Task: estimate the r2SCAN meta-GGA result for Ruddlesden-Popper Al2Sm2SrO7.
Answer: calculated largest energy gap near the Fermi level 1.693 eV and calculated energy of the lowest unoccupied state relative to the highest occupied state 0.000 eV